nickel silicide (Ni₃Si₂) (R-3m) was studied in MACE-MPA-0 (machine-learned potential), where its cell volume per atom equals 12.3 A^3/atom.
YScCTe (P-6m2) was studied in HISS, where its cell volume per atom equals 20.1 A^3/atom.
Within HSE06, Cd₄SnGeO₈ (C2/m) (+1% biaxial strain in the (010) plane) is found to have a cell volume per atom of 13.4 A^3/atom.
orthorhombic perovskite yttrium scandate was studied in r2SCAN+D3(BJ), where its cell volume per atom equals 12.1 A^3/atom.
Within r²SCAN, BaCuSn3 (I4mm) is found to have a cell volume per atom of 26.9 A^3/atom.
Ca₃SeO₆ (R-3) was studied in PBEsol, where its cell volume per atom equals 12.1 A^3/atom.
Within HSE06, titanium molybdenum silicide (Ti₃MoSi₂) (Fmm2) (+1% uniaxial strain along [010]) is found to have a cell volume per atom of 15.0 A^3/atom.
Within LDA, potassium yttrium selenide (KYSe₂) (R3m) is found to have a cell volume per atom of 27.3 A^3/atom.
Within WC, Cd₅PbSSe₅ (R3) is found to have a cell volume per atom of 28.3 A^3/atom.
MgPtPd2 (P4/mmm) (+1% biaxial strain in the (001) plane) was studied in PET-OMat-S (machine-learned potential), where its cell volume per atom equals 15.6 A^3/atom.
Ca₄SSe₃ (Cmmm) (-3.6% biaxial strain in the (001) plane) was studied in r²SCAN, where its cell volume per atom equals 24.1 A^3/atom.
Within LAK, infinite-layer SrCuO₂ (P4/mmm) (+3.6% uniaxial strain along [110]) is found to have a cell volume per atom of 13.9 A^3/atom.
CdPb3S4 (R3m) (at 0.5 GPa) was studied in SevenNet-0 (machine-learned potential), where its cell volume per atom equals 32.3 A^3/atom.
Within PBEsol, indium aluminum antimonide (InAlSb₂) (P3m1) (-0.75% biaxial strain in the (0001) plane) is found to have a cell volume per atom of 31.5 A^3/atom.
Within HSE06, the Sr-Pd-Cu compound Sr₂PdCu (R3m) is found to have a cell volume per atom of 32.9 A^3/atom.
Cs₃ClBr₂ (P-3m1) was studied in WC, where its cell volume per atom equals 45.0 A^3/atom.